CrZr30TiO15N33 in P1, neutral N vacancy, N-rich by r²SCAN → energy of formation 0.27 eV
Cs2AgVTeS3 in Cc, monoclinic, neutral silver vacancy, Ag-rich limit by r²SCAN → energy of formation 1.18 eV